Simulation summary

Within HSE06, interstitial silver (Ag_i) in bixbyite scandium(III) oxide is found to have a shortest Ag–O separation, defect charge +3 of 2.14 Å, a shortest Ag–O separation, defect charge +2 of 2.14 Å and a shortest Ag–O separation, defect charge +1 of 2.30 Å.
Interstitial silver (Ag_i) in zircon-type ZrSiO4 was studied in DD-RSH-CAM (remark: this charge state isn't settled), where its shortest Ag–O separation, defect charge -2 equals 2.26 Å, its shortest Ag–Si separation, defect charge -4 equals 2.39 Å and its shortest Ag–Si separation, defect charge -5 equals 2.40 Å.
Within r²SCAN, Ag on Zr's site in PbZrO3 (Pbam) is found to have a shortest Ag–O separation, defect charge -3 of 2.20 Å and an off-center displacement of Ag (charge state -3) of 0.64 Å.
Within DD-RSH-CAM, Ag substituting for Ce in ceria (CeO2) (Fm-3m) is found to have a shortest Ag–O separation, defect charge +2 of 1.95 Å, an off-center displacement of Ag (charge state +2) of 1.14 Å, a shortest Ag–O separation, defect charge -1 of 1.96 Å, an off-center displacement of Ag (charge state -1) of 1.08 Å, a shortest Ag–O separation, defect charge -3 of 2.57 Å and an off-center displacement of Ag (charge state -3) of 0.00 Å.
Ag on Si's site in HfSiO4 (I41/amd) was studied in DD-RSH-CAM, where its shortest Ag–O separation, defect charge -3 equals 1.98 Å and its off-center displacement of Ag (charge state -3) equals 0.83 Å.